Computed values

With r2SCAN+rVV10, we obtain for an unsupported 6-cation-layer (001) slab cleaved from ferroelectric o-ZrO2 (Pca21) (polar c axis, 1×2 supercell, 3 F⁻ adsorbed on the positive surface and as many O replaced by F on the negative surface per 53 Å² cell) (remark: not checked against measurements) an average M–F_2c bond length on the positive polar face of 2.18 Å, a mean Bader charge of 2-coordinate fluorine at the positively polarised face of -0.77 e, an average M–O_2c bond length on the positive polar face of 1.98 Å, a mean Bader charge of 2-coordinate oxygen at the positively polarised face of -1.25 e, an average M–O_3c bond length on the positive polar face of 2.08 Å and a mean Bader charge of 3-coordinate oxygen at the positively polarised face of -1.30 e.
Calculations on an O atom (neighbours Zn at 1.90 Å (which has 4 O), Zn at 2.03 Å (4 O), Zn at 2.05 Å (4 O), In at 2.23 Å (6 O); 2.38 Å from the defect) at interstitial H (charge 0; as H on metal; nearest metals Zn at 1.9 Å, Zn at 2.8 Å, Zn at 3.0 Å, In at 3.0 Å and In at 3.1 Å) in amorphous In-Zn oxide (In:Zn = 5:1) with HSE06 on r2SCAN geometries (remark: a learned potential made the glass; this form is never the stable one in HSE06) yield an A_iso(¹⁷O) of -43.0 MHz, a ¹⁷O HFC tensor principal value of least magnitude of -27.7 MHz, an intermediate-magnitude principal value of the ¹⁷O hyperfine tensor of -28.1 MHz and a largest-magnitude principal value of the ¹⁷O hyperfine tensor of -73.1 MHz.
Calculations on an O atom (bonded to H and Si, and to Si of the surface) of intact adsorbed SiMe3(OH) on bare (100)-oriented silicon surface with asymmetric dimers in a primitive (2×2) pattern (0.85 nm⁻² coverage) with r2SCAN ΔSCF on r2SCAN+rVV10 geometries (remark: its lab check passed, but had no case like this; at best metastable, as a reacted form is lower) yield an O 1s binding energy (referenced to the vacuum level of the adsorbate-free surface, calibrated to one measured line) of 539.06 eV.
With HISS, we obtain for a vacant O site adjacent to a vacant Si site in alpha-quartz silicon(IV) oxide [P3221, #154] (μ_tot(q = +2) = 0 μB, μ_tot(q = +1) = 1 μB, q = +2 in a metastable atomic configuration) (remark: a lower electronic state was found; it has rearranged away from the named sites; one charge is never the lowest (negative U); an unsure charge correction; from an extrapolated curve; such values missed their lab check) an E_rel (q = +2, from the q = +1 geometry) of 4.98 eV.
Calculations on GaN (wurtzite), Zn content 12.5% and Hf content 12.5% of cation sites (zero stress, one Ga36Zn6Hf6N48 special quasirandom structure (SQS)) with DFT-HSE06 (remark: this method missed its lab check) yield a calculated band gap E_g (counting any defect levels) of 2.54 eV.
Calculations on a C atom (in C5HF6O2; bonded to H and 2 C, and to Ga of the surface) of reacted hexafluoroacetylacetone (enol) (split into C5HF6O2 (on Ga and O) and H (on O)) on bare β-Ga2O3(010) (coverage 0.73 per nm²) with r2SCAN ΔSCF on r2SCAN+rVV10 geometries (remark: not checked against measurements; the surface is metastable, as it has a lower form; other products may be lower) yield a C 1s core-level shift (CLS) referenced to C bonded to H and 2 C atoms in gas-phase hexafluoroacetylacetone (Hhfac) of -1.35 eV, an initial-state part of the C 1s shift (relative to C bonded to H and 2 C in gaseous Hhfac) of 0.12 eV and a final-state (screening) part of the C 1s shift (relative to C bonded to H and 2 C in gaseous Hhfac) of -1.47 eV.
With transition-state theory on rev-vdW-DF2//r2SCAN+rVV10, we obtain for the reaction O-H* + HfCp(NMe2)3 → O-Hf(C5H5)(NMe2)2* + HNMe2 (HfCp(NMe2)3 = (cyclopentadienyl)tris(dimethylamido)hafnium) at a full inhibitor layer of trimethoxy(propyl)silane (bound by Si(nPr)(OMe)3 + H* → SiC5H13O2* + CH4O; 2.5 per nm²) on amorphous HfO2 with 6.7 OH per 100 Å² of surface (in-plane cell area 1.19 nm², pressure of the gas 10 Pa) (remark: not checked against measurements; from a constrained structure, not a true saddle; one patch of a glass that a learned potential made; the final products' energy is unknown; with estimated vibrations) a log10(r_net / s⁻¹) per site at 150 °C, competing reactions neglected of -51.6, a log10(r_net / s⁻¹) per site at 250 °C, competing reactions neglected of -43.1 and a log10(r_net / s⁻¹) per site at 350 °C, competing reactions neglected of -37.3.
Calculations on the etch step *PtF5 + *F → PtF6(g) (the Pt is an adatom, and takes F from the terrace) on Pt(111) at a terrace loading of 0.9 F/nm² (cell area 1.07 nm²) with r2SCAN+rVV10 (remark: its electronic state is in doubt; other bonds change too) yield a ZPE correction to E_a of -0.02 eV.
Calculations on Zr on Al's site in alpha-Al2O3 [R-3c] with DD-RSH-CAM (remark: this method missed its lab check on levels) yield a zero-phonon line (ZPL) for hole capture at q = 0 of 7.33 eV, a structural relaxation energy after a defect of charge 0 captures a hole of 1.21 eV, a mean energy of the phonons coupled to hole capture by a centre of charge 0 of 94 meV, a lower bound on the Huang–Rhys factor S for hole capture in charge state 0 of 12.8, a classical barrier height E_b for nonradiative h⁺ capture at q = 0 of 7.78 eV and a peak emission energy E_em for hole capture at charge 0 (if radiative) of 6.12 eV.
Calculations on the reaction SiH3* → SiH2* + H* on Sc/Si-terminated ScSi(010) (axes c < a < b) with harmonic transition-state theory on optB88-vdW//rev-vdW-DF2 (remark: the same calculation in rev-vdW-DF2 missed its lab check on barriers) yield a log10(k_1/s⁻¹), forward step, T = 200 °C of 9.8, a log10(k_1/s⁻¹), forward step, T = 300 °C of 10.2 and a log10(k_1/s⁻¹), forward step, T = 400 °C of 10.5.
Calculations on Ni substituting for Rh at the Σ3 (111)[1-10] symmetric tilt grain boundary in CsCl-type RhAl (one solute atom per 0.61 nm²) with RPBE (remark: not checked against measurements) yield an impurity segregation energy at the most favourable site with respect to a substitutional lattice site in bulk RhAl (negative = exothermic) of -0.18 eV.
Calculations on a Zn atom (bonded to 3 O; to 4 O without the defect; 2.65 Å from the defect) at an O vacancy (charge +2; the missing O was bonded to 1 Ga and 3 Zn; nearest metals Ga at 2.5 Å, Zn at 2.6 Å, Zn at 2.7 Å, Zn at 2.8 Å and Ga at 3.6 Å) in amorphous gallium zinc oxide with an atomic Ga:Zn ratio of 1:1 with DFT-r2SCAN (remark: not checked against measurements; a learned potential made the glass; includes a lasting rearrangement of the glass; without the cell's charged background, about 0.2 eV higher per unit of positive charge; with the core hole its sign may differ) yield an initial-state chemical shift of the Zn 1s binding energy from its mean in the defect-free film of 0.79 eV and a Zn 1s BE shift (initial state only, same atom, defective minus pristine) of 0.76 eV.
With transition-state theory on optB88-vdW//r2SCAN+rVV10, we obtain for the reaction Ge-H* + HfCl4 → Ge-Cl* + HfHCl3 on 2×1 reconstruction of the Si0.5Ge0.5 (100) surface terminated with one hydrogen per dimerized atom (in-plane cell area 1.22 nm², pressure of the gas 10 Pa) (remark: r2SCAN+rVV10 missed its lab check on sticking probabilities; one random arrangement of the alloy; with estimated vibrations) a log10(k/s⁻¹) from the adsorbed state at 250 °C of 1.8.
Calculations on GaN with dual cation substitution by Li (12.5%) and Nb (12.5%) in the layered-hexagonal (h-BN-type) phase, layers held planar (zero stress, one Ga36Li6Nb6N48 special quasirandom structure (SQS)) with HSE06 on r2SCAN+rVV10 geometries (remark: not checked against measurements) yield a VBO vs. wurtzite phase, anion-site alignment of 0.25 eV and a conduction-band offset relative to the wurtzite phase, aligned at the anions of 0.20 eV.
Calculations on the reaction N-H* + MoCp2H2 → N-MoH2(C5H5)* + CpH (MoCp2H2 = bis(cyclopentadienyl)dihydridomolybdenum) on a-Si3N4 with 4.3 NH2/nm² and 4.3 NH/nm² (in-plane cell area 1.16 nm², pressure of the gas 10 Pa) with transition-state theory on optB88-vdW//r2SCAN+rVV10 (remark: r2SCAN+rVV10 missed its lab check on sticking probabilities; its edge-sharing tetrahedra may be unusually reactive; one patch of a glass that a learned potential made; the slab has a lower form) yield an Arrhenius parameter E_a for the rate constant from the adsorbed state at 250 °C of 1.94 eV, a log10(k/s⁻¹) from the adsorbed state at 250 °C of -7.0, a log10 of the reverse rate constant in s⁻¹ at 250 °C of 5.6 and a log10 of the reaction probability per surface collision at 250 °C of -16.1.
Calculations on 4H-carborundum (4H structure) with HSE06 (partly with r2SCAN force constants) yield a phonon cutoff frequency of 29.7 THz, a direction-averaged v_ST of 7.36 km/s, a speed of sound of the fast TA branch averaged over all directions of 7.84 km/s and an angle-averaged longitudinal acoustic (LA) velocity of 12.6 km/s.
With LDA on r2SCAN+rVV10 geometries, we obtain for a short-circuited metal-insulator-metal stack (metal: Pt(111), insulator: wurtzite Al0.67Sc0.33N(0001)) (film: 6 cation layers, single domain, alloy ordering: zigzag minority-cation chains, electrodes: FCC Pt strained to film, interfaces: abrupt) (remark: the same calculation in r2SCAN+rVV10 missed its lab check; the film is so thin that its interfaces distort its middle; includes any change in the interface's bonding) an electron barrier with polarization pointing away from the electrode minus that with it pointing toward the electrode of -0.18 eV.
With rev-vdW-DF2, we obtain for SiH3SiH2SiH2 on the Mo/Si-terminated (110) surface of tetragonal MoSi2 (remark: a bond is so stretched that an adsorbate may be little more than its pieces) a shortest Si-Si bond length at the adsorbate/surface interface of 2.41 Å, a smallest bond length between Si of the adsorbate and Mo of the surface of 2.51 Å, a smallest bond length between H of the adsorbate and Mo of the surface of 1.77 Å, a longest intra-adsorbate Si-H bond length of 1.76 Å and a maximum Si–Si bond distance in the adsorbate of 2.68 Å.
Calculations on interstitially incorporated Nb in amorphous Ti42C17N41 (initially placed in the largest voids and relaxed, averaged over sites) with DFT-r2SCAN (remark: this method missed its lab check; a learned potential made the glass; single hops understate the barrier to diffusion) yield a single-hop diffusion barrier, easiest hop of 1.54 eV and a solution energy at the saddle point of the lowest-barrier hop, relative to bulk Nb of 0.60 eV.
With DFT-HSE06, we obtain for free-standing single layer of 1T-HfSe2 with one adsorbed aluminum atom (remark: a shallow level, mostly set by the cell's size; depends on the cell's size; such values missed their lab check) a (+1/0) defect level above the top of the valence band of 1.12 eV, a (+1/0) defect level below the bottom of the conduction band of 0.24 eV and a Fermi-level position of the +1/0 charge-state transition, with the vacuum level as zero of -5.02 eV.
With optB88-vdW//r2SCAN+rVV10, we obtain for the reaction O-H* + MoOF4 → O-MoF4(OH)* on amorphous MoO3 with 4.1 OH per nm² (a model of molybdenum's native oxide) (1.46 nm² cell) (remark: not checked against measurements; one patch of a glass that a learned potential made) a reaction energy to the adsorbed products, relative to the separated reactants of -0.24 eV.
With optB88-vdW//rev-vdW-DF2, we obtain for a (110) slab of tetragonal niobium trialuminide (NbAl3) [I4/mmm, #139] (outer planes as cut: Al2/AlNb/Al2/AlNb at depths of 0.0/1.4/2.7/4.1 Å, axes: 3.8 × 3.8 × 8.6 Å) (remark: not checked against measurements) an electron work function of 4.06 eV.
With rev-vdW-DF2//r2SCAN+rVV10, we obtain for the reaction Ru(EtCp)2 → C14H17Ru* + H* (by C-H scission; Ru(EtCp)2 = bis(ethylcyclopentadienyl)ruthenium) at a full inhibitor layer of aniline (bound by aniline → C6H6N* + ½ H2; 2.0 per nm²), less one molecule per cell, on Co (0001), bare (supercell area of 1.47 nm²) (remark: not checked against measurements) a reaction energy to the adsorbed products, relative to the separated reactants of -1.29 eV.
Calculations on polar orthorhombic (Pca21) Hf0.5Zr0.5O2 (single-domain (001) epitaxial film at -3% in-plane biaxial strain, single Hf16Zr16O64 SQS, 1 ∥ long axis, 3 ∥ polarization defined relative to the fluorite phase) with DFT (LDA) (remark: not checked against measurements) yield an elastic constant C11 of 503 GPa, an elastic constant C22 of 410 GPa, an elastic constant C33 of 442 GPa, an elastic constant C23 of 170 GPa, an elastic constant C13 of 168 GPa and an elastic constant C12 of 240 GPa.